Simulation summary

Formula  Space group  Case  Functional  D(E) averaged from about 0.2 eV below to about 0.2 eV above EF [states/eV per atom]  Spin polarisation in the vicinity of the Fermi level [%]  max. atomic spin moment ms [Bohr magnetons]
tetragonal Co2Cu(100)  I4/mmm  5.1 Å film  DFT-PBE  0.889  -60.80  1.868